{"compound": "4H-SiC", "space_group": "P6₃mc, hexagonal", "system": "magnesium–vacancy defect pair (Mg_{Si}–Vac_{Si}), ground-state structure at each charge state q", "method": "DD-r2SCAN", "remark": "the spin is unsure; not checked against measurements", "ΔV_rel (q = +1, EF = EV) [Å3]": 9.1, "relaxation volume in charge state +1 with the Fermi level at the conduction band minimum [Å3]": 9.6, "biaxial strain coefficient of the formation energy ((001) plane, tensile strain positive) in charge state +1, Fermi energy at the valence-band maximum [meV/%]": -202, "strain derivative of the defect formation energy for uniaxial stress along [100] (tensile strain positive), charge state +1, EF at the VBM, minimum over defect orientations [meV/%]": -140, "maximum strain derivative of the defect formation energy over orientations, uniaxial tension along [100], charge state +1, Fermi level at the VBM [meV/%]": 24}
{"compound": "hexagonal La₂O₃", "space_group": "P3̄m1, trigonal", "system": "vanadium atom occupying a lanthanum lattice site, charge +1, spin 1/2, about Cs symmetry, nucleus: La with 7 O at 2.32 to 2.73 Å, 3.39 Å from the atom with the most spin", "method": "HSE06", "local spin population from Voronoi analysis [electrons]": 0.003, "site-projected net spin of s character (PAW sphere) [electrons]": 0.001, "l = 1 component of the spin population in the atom's PAW sphere [electrons]": 0.001, "Nd↑ − Nd↓ in the atom's PAW sphere [electrons]": 0.001, "atomic f spin population ρf (PAW sphere) [electrons]": 0.001}
{"compound": "dried amorphous SiO2, with strained, exposed Si and 1.4 free OH per nm²", "system": "reaction O-H* + WF6 → O-WF5* + HF (first ligand exchange), 1.45 nm² cell", "method": "RPBE//r2SCAN+rVV10", "remark": "r2SCAN+rVV10 missed its lab check on barriers; one patch of a glass that a learned potential made", "TS energy relative to isolated reactants [eV]": 1.32, "reverse activation energy relative to the adsorbed products [eV]": 0.99}
{"compound": "La₂Si₂O₇ glass", "system": "reaction La-O + CH3OH → La-OCH3 + H-O of one molecule with one La-O bond, one reaction site selected for a low transition state, bond length 2.36 Å, 6 O on the attacked La, 1 Si and 2 La on the leaving O, angles to that bond at O of 101° and 165°", "method": "r2SCAN+rVV10", "remark": "barely checked against measurements; a learned potential made the glass; other bonds change too; probably about 0.2 eV too low, to judge by coupled cluster on molecules; the search is unsure in glasses with a metal", "TS energy (relative to the isolated molecule and bare glass) [eV]": -0.60, "reaction barrier measured from the molecule's most stable state beside the bond [eV]": 0.43}
{"compound": "interstitial H near the interface of Hf₀.₅Zr₀.₅O₂/SiO₂ on Si(001)", "system": "1.7 Å into the amorphous SiO2 from interface 2, the first interface of SiO2 with Hf0.5Zr0.5O2, bonded to 1 O at charge +1, bonded to 2 Hf at charge -1, Fermi level at the VBM of Si, against H2 molecules", "method": "r2SCAN", "remark": "one site in one model; its depth differs with its charge; not checked against measurements", "E^f (q = -1) [eV]": 0.47}
{"compound": "amorphous ternary oxide containing indium and gallium in a mole ratio of 1 to 1", "system": "O atom (bonded to 3 In; 3.34 Å from the defect) at interstitial H (charge -1; as H on metal; nearest metals Ga at 1.5 Å, In at 2.3 Å, Ga at 3.2 Å, In at 3.3 Å and Ga at 3.3 Å)", "method": "r2SCAN", "remark": "not checked against measurements; a learned potential made the glass; usually not the lowest form at this charge; without the cell's charged background, about 0.2 eV higher per unit of positive charge; with the core hole its sign may differ", "O 1s binding energy shift without final-state effects, relative to the O average in the defect-free film [eV]": -0.49, "defect-induced initial-state shift in the O 1s binding energy of the same atom [eV]": 0.04}
{"compound": "bare Ta(110)", "system": "surface Ta atom (bonded to 10 Ta, and to N of the adsorbate; level with the adsorbate-free surface's top heavy atom; one of 2 alike) beside reacted NO (split into N (on Ta) and O (on Ta)), coverage 0.81 per nm²", "method": "r2SCAN ΔSCF on r2SCAN+rVV10 geometries", "remark": "other products may be lower", "Ta 4f7/2 core-level binding energy (CLBE, Fermi-level reference, aligned to one measured peak) [eV]": 22.26, "tantalum 4f7/2 core-electron binding energy shift (ΔCEBE) from the same level in the substrate [eV]": 0.69, "Ta 4f7/2 initial-state shift vs. the substrate line [eV]": 0.82, "Ta 4f7/2 XPS shift due to final-state effects, measured from the substrate's own peak [eV]": -0.13}
{"compound": "TiI4 adsorbed on Al-terminated Al3Ti(110) precovered with 17.9 Ti per nm²", "system": "1.4 nm² cell", "method": "rev-vdW-DF2", "remark": "the program warned about an electronic state; it may split as it lands", "work-function difference between the surface with and without the adsorbate [eV]": 0.13, "highest-frequency harmonic mode of the adsorbate [1/cm]": 186}
{"compound": "Ni(NO) adsorbed on Al-terminated Ni2Al3(10-11)", "method": "rev-vdW-DF2", "remark": "a ligand is bound by another atom than usual; some starts fell apart, so it may be short-lived", "shortest Ni–Al bond length between adsorbate and surface [Å]": 2.33, "shortest Ni-Ni bond length at the adsorbate/surface interface [Å]": 2.71, "shortest N–Al bond length between adsorbate and surface [Å]": 1.88, "shortest O–Al bond length between adsorbate and surface [Å]": 1.85, "d(Ni–O) in the adsorbate [Å]": 2.00, "d(N–O) in the adsorbate [Å]": 1.56}
{"compound": "gaseous Mo(NHSi(NH2)3)(N(CH3)2)3", "method": "ωB97M-V//ωB97X-D3(BJ)", "remark": "a ground state's spin is unsure", "ΔEST (triplet minus singlet) [kJ mol⁻¹]": 7.3}
{"compound": "amorphous ternary oxide containing indium and zinc in a mole ratio of 1 to 1", "system": "O atom (bonded to 3 In and 1 Zn at 2.07 to 2.20 Å), defect-free quenched configuration #5", "method": "r2SCAN", "remark": "such values missed their lab check; a learned potential made the glass", "oxygen-17 quadrupolar coupling C_Q [MHz]": -2.34, "asymmetry ηQ of the quadrupole coupling tensor": 0.29}
{"compound": "the aqueous cleavage of the Si-Si bond of SiH3-SiH3 (a cluster model of silicon) by water", "system": "1 further explicit water, in pure water, direct path with no adduct", "method": "ωB97M-V/C-PCM//B3LYP-D4", "remark": "this method missed its lab check", "reactant-complex free energy at 25 °C, referenced to the free reactants [kJ mol⁻¹]": 23.6, "Gibbs free energy of the TS relative to separated reactants, Si-O formation with Si-Si cleavage and H transfer, at 25 °C [kJ mol⁻¹]": 157.3, "G(product complex) − G(separated reactants) at 25 °C [kJ mol⁻¹]": -61.1}
{"compound": "near-interface Ge dangling bond with three Ge back-bonds at Al₂O₃/Ge(001)", "system": "0.6 Å into the Ge from interface 2, the lower (001) face of Ge against Al2O3, total charge 0, reaction: among the atoms of Ge• + HCl, a step that breaks O-Al, Al-Cl, O-H and Al-Cl and forms Ge-Cl, Ge-H and Al-O", "method": "r2SCAN", "remark": "one path at one site in one model; not checked against measurements", "EIS relative to neutral DB + HCl(g) [eV]": -1.34, "formation energy of the final state from the neutral dangling bond and gas-phase HCl [eV]": 0.68}
{"compound": "single Si adatom on bare W-terminated WC(0001)", "method": "RPBE", "remark": "the same calculation in r2SCAN+rVV10 missed its lab check on barriers", "ΔE_hop, easy direction [eV]": 0.395}
{"compound": "Ga on As's site near the interface of Al2O3 on As-terminated GaAs(001)", "system": "3.4 Å into the GaAs from interface 2, the lower As-terminated (001) face of GaAs against Al2O3, at a site bonded to 4 Ga", "method": "r2SCAN", "remark": "one site in one model; not converged with the cell's size; the same calculation in HSE06 missed its lab check", "effective Hubbard correlation energy U of the defect at charge -1 [eV]": 0.34}
{"compound": "amorphous ternary oxide containing indium and gallium in a mole ratio of 2 to 1", "system": "Ga atom (bonded to 4 O; 3.78 Å from the defect) at an O vacancy (charge +2; the missing O was bonded to 4 In; nearest metals In at 2.3 Å, In at 2.4 Å, In at 2.5 Å, In at 2.8 Å and In at 3.0 Å)", "method": "r2SCAN", "remark": "not checked against measurements; a learned potential made the glass; without the cell's charged background, about 0.2 eV higher per unit of positive charge; with the core hole its sign may differ", "Ga 1s binding energy shift without final-state effects, relative to the Ga average in the defect-free film [eV]": -0.21, "defect-induced initial-state shift in the Ga 1s binding energy of the same atom [eV]": 0.17}
{"compound": "H_i in amorphous InGaZnO₄ with a low mass density of 5.24 g/cm³", "system": "structure 6, 168 atoms per cell", "method": "r2SCAN + transition-state theory", "remark": "a learned potential made the glass; the activation energy is too high, to judge by measurements", "log D (base 10, D in cm²/s) at 100 °C with EF pinned at the CBM and trapping in the -1 charge state": -20.9}
{"compound": "Au", "space_group": "Fm3̄m, cubic", "system": "interstitial N at the coherent twin boundary on (111), referenced to its energetically preferred bulk position", "method": "r2SCAN (VASP)", "remark": "not checked against measurements", "site energy at 0.5 Å from the fault center with 4 Au neighbors [eV]": 0.117, "site energy at 1.8 Å from the fault center with 4 Au neighbors [eV]": -0.073, "site energy at 3.0 Å from the fault center with 4 Au neighbors [eV]": -0.025, "site energy at 4.2 Å from the fault center with 4 Au neighbors [eV]": 0.002, "site energy at 8.3 Å from the fault center with 6 Au neighbors [eV]": 0.530}
{"compound": "single Mo adatom on the Al(111) surface whose outermost layer is one-quarter Zr", "method": "transition-state theory on RPBE with r2SCAN+rVV10's prefactor", "remark": "not checked against measurements; a lower route may have been missed; the adatom is metastable, as it's lower once it enters or rearranges the surface; functionals disagree on its spin; the added element's arrangement is assumed; only a scale, as the barrier is under 3 kT", "k_hop per path along the easiest direction (T = 400 °C) [s⁻¹]": 1.6e+11}
{"compound": "C", "space_group": "Fd-3m", "system": "In on C's site, net spin 1 μB at charge 0 and 0 μB at charge -1", "method": "r2SCAN", "remark": "such energies were too low in their lab check", "vertical PL energy, conduction band electron captured by the defect at q = 0 [eV]": 2.93, "vertical photoionisation energy for electron release from charge state -1 [eV]": 3.18, "Eem for hole capture at q = -1 (vertical, if radiative) [eV]": 1.18, "E_opt (vertical), hole photoionization to the valence band from charge 0 [eV]": 1.43}
{"compound": "periodic (111) heterostructure of alternating B1-phase SrO and BaO layers", "system": "alternating 3 and 1 cation layers, zero stress, space group R3̄m, pseudocubic axes with a ≤ b ≤ c", "method": "PBEsol", "remark": "the same calculation in PBEsol on the r2SCAN+rVV10 structure missed its lab check", "clamped-ion permittivity ε∞,a": 4.01, "ion-clamped dielectric constant along b": 4.01, "cc component of the high-frequency dielectric tensor ε∞": 4.01}
{"compound": "Mo adatom on the terminating Si layer of the C11b MoSi₂(101) slab", "system": "ideal bulk truncation, energetically most favorable termination", "method": "PBEsol + transition-state theory with r2SCAN vibrations", "remark": "the same calculation in r2SCAN missed its lab check on pure metals' adatoms; this ideal face wouldn't be stable in equilibrium", "lg D_defect (D in cm²/s, 300 °C, along [010])": -10.5}
{"compound": "a free-standing (001) film of 6 cation layers cut from α-PbO2-type (Pbcn) TiO2", "system": "indexed on a 4.5 × 5.5 × 4.9 Å cell, 2×1 cell, with 5 H2O taken up on each face per 50 Å² cell", "method": "r2SCAN+rVV10", "remark": "not checked against measurements", "distance between cation planes 1 and 2, counting inward from the surface (average of top and bottom faces) [Å]": 2.446, "distance between cation planes 2 and 3, counting inward from the surface (average of top and bottom faces) [Å]": 2.450, "distance between cation planes 3 and 4, counting inward from the surface (average of top and bottom faces) [Å]": 2.436}
{"compound": "H-covered cubic TaN(100) at a coverage of 20.8 H atoms/nm², starting from the clean surface", "system": "A = 0.77 nm² per surface cell", "method": "r2SCAN+rVV10", "remark": "a rebuilt layer, which a real surface needn't reach; r2SCAN+rVV10's magnetism here may be an artefact; the slab may be too thin; the starting surface has a lower form", "mean Bader charge per added hydrogen atom bonded to 2 Ta [e]": -0.44, "d(H-Ta), mean for added H bonded to 2 Ta [Å]": 1.922}